DFT results

Co12 Na2 P7 (space group P6̄) | DFT-r2SCAN | average volume per atom: 11.4 Å³ per atom
Ge1 Mn7 N2 (space group Fm3̄m) | r2SCAN+rVV10 | average volume per atom: 12.4 Å³ per atom